## SnCa₂GeTe₄ (P2/m, monoclinic)
HSE06 results
formation energy: -0.93 eV atom⁻¹

## Ti₃ZrSi₄ (Pm, monoclinic)
rMS-RPBEl results
formation energy: -0.77 eV atom⁻¹

## Cu₄SrP₂ (R3̄m, rhombohedral)
SCAN results
remark: doubtful: it includes the strain energy of another functional's geometry
formation energy: -0.46 eV atom⁻¹

## Hf3SnSe8 (P-3m1)
r2SCAN+rVV10 results
remark: doubtful: it includes the strain energy of another functional's geometry
formation energy: -1.23 eV atom⁻¹

## Bi₂CaBa₄O₂ (P4/mmm, tetragonal)
MS1 results
formation energy: -1.79 eV atom⁻¹

## Ni₄PtZr (F4̄3m, cubic)
LDA results
formation energy: -0.55 eV atom⁻¹

## NaBeSb (P-6m2)
RPA@r2SCAN results
formation energy: -0.31 eV atom⁻¹

## chalcopyrite beryllium silicon nitride
r²SCAN results
formation energy: -1.44 eV atom⁻¹